SnSrO2 in No. 59 by SevenNet-0 (machine-learned potential) (remark: without LO-TO splitting) → highest Γ-point phonon frequency 616 cm-1
Cr7Ge in Pm-3, +1% biaxial strain in the (001) plane, other dimensions held by PBEsol (remark: without LO-TO splitting) → highest Γ-point phonon frequency 318 cm-1
Sn2AlIn in No. 123 by BEEF-vdW (remark: without LO-TO splitting) → highest Γ-point phonon frequency 176 cm-1
Al5Nb in No. 38 by HSE03 (remark: without LO-TO splitting) → highest Γ-point phonon frequency 326 cm-1
Sb4SSeTe4 in No. 6 by rVV10 (remark: without LO-TO splitting) → highest Γ-point phonon frequency 203 cm-1
TiIrCo4 in F-43m by PBEsol (remark: without LO-TO splitting) → highest Γ-point phonon frequency 409 cm-1
Zn2SnCdTe4 in No. 82, [001] axis strained uniaxially by -0.75% by PET-OMat-S (machine-learned potential) (remark: without LO-TO splitting) → highest Γ-point phonon frequency 160 cm-1
Cu2Mo in No. 139 by vdW-DF-C09 (remark: without LO-TO splitting) → highest Γ-point phonon frequency 243 cm-1